{"formula": "rhombohedral PbCdSeTe", "sg": "R3m", "case": "neutral lithium interstitial, 28-atom cell, from the pure elements", "xc": "LDA", "remark": "doubtful: it includes the strain energy of another functional's geometry", "formation energy [eV]": -1.12}
{"formula": "orthorhombic BaSrBi (010) surface", "sg": "Imm2", "case": "10.4 Å film", "xc": "GGA-PBEsol", "mean distance to the nearest neighbour [Å]": 3.429, "distance between the film's outermost nuclei [Å]": 9.327, "shortest distance between two atoms [Å]": 3.250}
{"formula": "hcp metallic rhodium (11-20) surface", "sg": "P6_3/mmc", "case": "8.2 Å film", "xc": "GGA-PBE", "density of states within about 0.2 eV of the Fermi level [states/eV per atom]": 1.636}
{"formula": "rock-salt PbSe", "sg": "Fm-3m", "case": "(001) surface, 15.4 Å film", "xc": "SCAN", "electron affinity [eV]": 3.71, "experiment": "PbSe (Fm-3m): electron affinity = 4.2 eV"}
{"formula": "Ga5P2As3", "sg": "Imm2", "case": "(100) surface, 7.9 Å film", "xc": "r²SCAN", "mean distance to the nearest neighbour [Å]": 2.373, "distance between the film's outermost nuclei [Å]": 6.523, "shortest distance between two atoms [Å]": 2.322}
{"formula": "4H-cadmium(II) iodide", "case": "2D form, 3 layers", "xc": "HSE06@PBE", "electron affinity [eV]": 3.72}
{"formula": "D022 titanium trialuminide (100) surface", "sg": "I4/mmm", "case": "5.8 Å film", "xc": "LDA", "remark": "doubtful: it includes the strain energy of another functional's geometry", "surface energy [J/m²]": 2.08}
{"formula": "monoclinic AuAl (010) surface", "sg": "P2_1/m", "case": "3.5 Å film", "xc": "GGA-PBE", "remark": "doubtful", "density of states within about 0.4 eV of the Fermi level [states/eV per atom]": 0.428}
{"formula": "Cu3Sn", "case": "slab cut parallel to the (0001) plane, about 9 Å thick, with Ga for the outermost Sn", "xc": "LDA", "work function [eV]": 5.03}
{"formula": "anti-CdI2-type disilver fluoride (11-20) surface", "case": "7.4 Å film", "xc": "r2SCAN+D3(BJ)", "work function [eV]": 4.23}
{"formula": "hexagonal ZrS (zirconium monosulfide)", "sg": "P6_3/mmc", "xc": "LDA", "density of states within about 0.2 eV of the Fermi level [states/eV per atom]": 0.419, "mean Fermi velocity [10⁵ m/s]": 3.722}
{"formula": "ZrVC2", "sg": "R-3m", "case": "(11-20) surface, 7.8 Å film", "xc": "r²SCAN", "mean distance to the nearest neighbour [Å]": 2.068, "distance between the film's outermost nuclei [Å]": 6.283, "shortest distance between two atoms [Å]": 1.923}
{"formula": "SiSe2", "sg": "P3121", "xc": "GW (G0W0@PBE)", "theoretical band gap [eV]": 2.36, "experiment": "SiSe2 (phase not stated): band gap = 2.4 eV"}
{"formula": "orthorhombic TiC2O6", "sg": "C222", "xc": "LDA+U", "electron effective mass [electron masses]": 2.09}
{"formula": "TaTi3Si3Ge", "sg": "Pmm2", "case": "Zr substituting for Ti (site 2 of 3), under -1.2% of biaxial strain in the (001) plane (on the ordered crystal's own axes), 16.7% Zr", "xc": "GGA-PBEsol", "lattice constant a [Å]": 3.533, "lattice constant b [Å]": 4.367, "lattice constant c [Å]": 7.714, "mean distance from the doped site to its 12 nearest neighbours [Å]": 2.827, "change in volume per atom [%]": 1.405}
{"formula": "monoclinic In5PAs2Sb2", "sg": "Cm", "case": "neutral antisite antimony on the arsenic sublattice (site 2 of 2), 30-atom cell", "xc": "GGA-PBEsol", "mean outward shift of the defect site's first shell of neighbours [Å]": 0.135, "largest shift of a host atom [Å]": 0.153}